First-principles data

orthorhombic ordered Mg<sub>0.5</sub>Zn<sub>0.5</sub>Se (Pna2<sub>1</sub>, #33); r2SCAN+rVV10; rms displacement along one axis at 0 K (Mg) 0.060 Å; rms displacement along one axis at 0 K (Zn) 0.049 Å; rms displacement along one axis at 0 K (Se) 0.044 Å